trigonal zinc silicon nitride (ZnSiN2) (No. 156), (11-20) surface, 4.6 Å thin film | HSE06@PBE | calculated Eg 2.53 eV
GeBiSbTeSe3, free-standing 2D crystal | LAK (remark: doubtful) | conduction band minimum below the vacuum level 4.67 eV
BaMg2, (10-10) film, about 11 Å thick, with Cd for the outermost Mg | DFT (PBEsol) | average distance from each atom to its closest neighbor 3.259 Å | geometric thickness (center to center of the outermost atoms) 9.445 Å | shortest interatomic distance between a substituted site and the remainder of the film 2.946 Å
orthorhombic Ca2AgSi (010) (No. 38), 5.9 Å thin film | DFT-LDA | mean density of states in a window of roughly ±0.2 eV centred on EF 0.683 states/eV per atom